Calculated properties

Within RPBE on r2SCAN geometries, substitutional Os solute on the Ti site at the (0001) deformation fault (I2) in titanium (Ti) in P63/mmc, #194 (remark: not checked against measurements; a lower structure may be missing) is found to have a segregation energy (on the site nearest the fault plane, negative if bound) of 0.007 eV and a segregation energy (on the lowest site near the fault, negative if bound) of -0.155 eV.
F in place of one Al atom in the top plane of the Al-terminated NiAl(100) surface was studied in rev-vdW-DF2 (remark: this method missed its lab check on pure metals; metastable, as the impurity lies over 1 eV lower away from the site), where its segregation energy (from the like site 5.7 Å deep, negative if this site is favored) equals -1.92 eV.
Within PBEsol on r2SCAN geometries, substitutional Mn solute on the Hf site at the (0001) deformation fault (I2) in hafnium (Hf) in P63/mmc, #194 (remark: not checked against measurements) is found to have a segregation energy (on the site nearest the fault plane, negative if bound) of -0.052 eV and a segregation energy (on the lowest site near the fault, negative if bound) of -0.108 eV.
Interstitial O atom at an intrinsic stacking fault (ISF) on (111) in gold (Au) in Fm-3m, #225 was studied in r2SCAN (VASP) (remark: not checked against measurements), where its segregation energy (on the lowest site in the fault, negative if bound) equals -0.016 eV.
Mg-substituted ScSi(010) (Sc-terminated, one Sc → Mg, site depth 2.6 Å) (c < a < b setting) was studied in r2SCAN+rVV10 on rescaled rev-vdW-DF2 geometries (remark: the same calculation in rev-vdW-DF2 missed its lab check on pure metals; run without spin, though it may be magnetic; reference state: run without spin, though it may be magnetic), where its segregation energy (from the like site 4.8 Å deep, negative if this site is favored) equals 0.00 eV.